Simulation summary

With HSE06, we obtain for near-interface Al_In in an a-Al2O3/a-In3GaZn2O8 stack (0.1 Å into the amorphous Al2O3 from interface 1, at a site bonded to 5 O) (remark: one site in one model) an integrated spin density in charge state +2 of 0.00 Bohr magnetons, a shortest bond length of the Al atom, to O, charge state +2 of 1.758 Å and an IAO-based partial atomic charge on Al at total charge +2 of 1.33 e.

Calculations on the Sc-containing Σ = 17 (530)[001] symmetrical tilt boundary in BCC Mo (substituting for Mo, 3.46 solute atoms per nm²) with LAK + Landauer transport (remark: the same calculation in r2SCAN missed its lab check on pure metals' clean boundaries; may not be converged) yield a ΔRA relative to the clean boundary of 0.042 fΩ m², a RA of 0.979 fΩ m², an electron reflection coefficient R (mean) of 53.1 % and a Landauer conductance per unit cross-sectional area of 0.5424 ×10¹⁵ S/m².

Calculations on vacancy-assisted Bi migration in orthorhombic Ni2Si (dinickel silicide) (Pnma) (starting from Bi on Ni's site and a vacancy of Ni, whose lowest pair has Bi moved to Si's site, axes b < a < c, rich limits set by the pure elements or spontaneous vacancies, ignoring other compounds) with r²SCAN (remark: this method missed its lab check; an upper bound; diffusion in real samples may be far faster) yield an activation energy of diffusion with equilibrium vacancies, Ni-rich of 1.85 eV and an activation energy of diffusion with equilibrium vacancies, Si-rich of 1.06 eV.

Calculations on a recoiling P atom in GaP (F-43m) (bonded to 4 Ga, 144-atom cell at 0 K, kicked along [0.17 -1 0.01], 48° from pointing at a bonded neighbour, on a line that passes 1.6 Å from the Ga atom 4.2 Å ahead, one trajectory after a recoil of 17.2 eV) with r²SCAN molecular dynamics yield a kinetic energy of the primary knock-on atom at 435.99 fs of 0.02 eV.

With HSE06 on r²SCAN geometries, we obtain for an O atom (bonded to 1 Ga and 2 Zn; 2.80 Å from the defect) at an O vacancy holding two H (charge 0; as two H on metals; the missing O was bonded to 4 Zn; nearest metals Zn at 1.8 Å, Zn at 2.1 Å, Zn at 2.4 Å, Zn at 2.8 Å and Ga at 3.4 Å) in a-In–Ga–Zn–O with cation ratio In:Ga:Zn = 1:3:6 (remark: such values missed their lab check; a learned potential made the glass) a ¹⁷O C_Q of 3.47 MHz.

With r²SCAN, we obtain for AlSb (F-43m) with Ge on 1.56% of the Al sites (2.7×10²⁰ cm⁻³) (periodic array of neutral dopants, at the undoped r2SCAN+rVV10 lattice, site symmetry -43m) (remark: not checked against measurements) a mean NN distance dNN of Ge of 2.725 Å, a Ge off-centering distance of 0.00 Å and an average bond length of the replaced host atom before doping of 2.667 Å.

With r²SCAN+rVV10, we obtain for a free-standing (001) film of 7 cation layers cut from polar orthorhombic (Pca21) ZrO2 (polar axis c, bare, faces named by its polarization as cut) (remark: not checked against measurements; the film left that phase as it relaxed, and what it became depends on the search) an avg. O bond length (O CN = 4, positive polar face) of 2.25 Å and an avg. Bader charge of O (CN = 4, +P surface) of -1.38 e.

Calculations on gaseous CuC9H19N2O in the saturated vapor over solid Cu2(C9H19N2O)2 (C9H19N2O has SMILES CCOC(=NC(C)C)[N-]C(C)C) (molecular crystal, space group P21/c, 2 formula units per primitive cell) with rev-vdW-DF2 (remark: this method missed its lab check on differences between like compounds; melting and decomposition are ignored; this method overstates metal-organics' vapor pressures, on average over tenfold; a very soft mode may overstate the entropy and pressure; this functional's sublimation energies depend on the pseudopotentials) yield a mole fraction at the temperature giving a vapor pressure of 1 Torr of 9.6e-22.

Calculations on the reaction Si-N + HCl → Si-Cl + H-N of one molecule with one Si-N bond in non-crystalline Si4O5N2 (at one 1.73 Å bond picked as typical, with the attacked Si bonded to 2 O and 2 N, and the leaving N to 3 Si at angles of 107° and 129° to the bond) with transition-state theory on r²SCAN+rVV10 (remark: not checked against measurements; a learned potential made the glass; the attacked bond doesn't fully break; no tunnelling or back reaction) yield a log10 of the pre-exponential factor in s⁻¹ at 900 °C, including the zero-point contribution of 11.9.

With rev-vdW-DF2, we obtain for an ordered monolayer of the amine C18H39N (R-NH2 → RNH2*, R = octadecyl) on bare Pt(111) (4.28 molecules per nm², 2 per cell) (remark: this kind of calculation missed its lab check) a monolayer thickness (top atom of the uncoated surface to top atom of the molecules, excluding H) of 19.6 Å.

Calculations on the ligand transfer F* + Ga(NMe2)3 → NMe2* + GaF(NMe2)2, which hands NMe2 to a top Al atom (originally bonded to 2 O and 2 F) on am-Al2O3 with 7.2 F per nm² of surface (1.11 nm² cell) with rev-vdW-DF2//r²SCAN+rVV10 (remark: not checked against measurements; one patch of a glass that a learned potential made; the surface is metastable, as it has a lower form) yield an adsorption energy before reaction (negative if bound) of -1.90 eV, a ΔE (separated reactants → separated products) of 0.24 eV, an energy change from the separated reactants to the products as adsorbed, desorption not included of -0.96 eV and a reaction energy of the product desorption step of 1.20 eV.

Calculations on a freestanding (10-10)-oriented film of wurtzite ZnO (P63mc, 6 cation layers thick) (2×1 cell, bare, doped with 1 Be for Zn per 34 Å² cell, dopants in the second cation layer) with r²SCAN+rVV10 (remark: not checked against measurements) yield a solution energy (taking up wurtzite BeO and giving off wurtzite ZnO) of 0.430 eV per Be and a change in the vacuum level difference across the slab relative to the undoped slab (surface closer to the dopants minus surface farther away) of 0.07 eV.